Simulation summary

Within SevenNet-l3i5 (machine-learned potential), ordered In0.5Ga0.5N (P-4m2, tetragonal) is found to have a volume of 13.8 Å³ per atom.